- α'-Sr₂SiO₄ (Pnma, orthorhombic): r2SCAN V/N 14 Å3/atom
- Al₅GaFe₆ (Cmmm, orthorhombic): r2SCAN V/N 13 Å3/atom
- Mo₂Nb₆Hf (C2/m, monoclinic): r2SCAN V/N 18 Å3/atom
- Sr₄H₇ (Pm, monoclinic): r2SCAN V/N 17 Å3/atom